Calculations on the etch step (*Si)GeHF2 → *SiH + GeF2(g) (GeF2 leaving) on Si(111) with one H on each top Si atom (1.15 nm² cell) with transition-state theory on RPBE//r²SCAN+rVV10 (remark: r2SCAN+rVV10 missed its lab check on barriers) yield a log10 of the rate constant for crossing the barrier (in s⁻¹) at 25 °C of -15.5, a log10 of the rate constant for crossing the barrier (in s⁻¹) at 250 °C of -3.3 and a log10 of the rate constant for crossing the barrier (in s⁻¹) at 600 °C of 3.2.